Calculations on Pb2CdO2Cl2 (C2/m) with r2SCAN, of the electrons alone, at long wavelengths yield a refr. index of 2.124 and a double refraction of 0.101.

With r2SCAN, of the electrons alone, at long wavelengths, we obtain for NaHoTi2O6 (Pm) a refr. index of 2.340 and a double refraction of 0.102.

Calculations on LiSrAlH6 (F-43m) with r2SCAN, of the electrons alone, at long wavelengths yield a refr. index of 1.894 and a double refraction of 0.000.

With r2SCAN, of the electrons alone, at long wavelengths, we obtain for Pr3AgO6 (P-1) a refr. index of 2.299 and a double refraction of 0.446.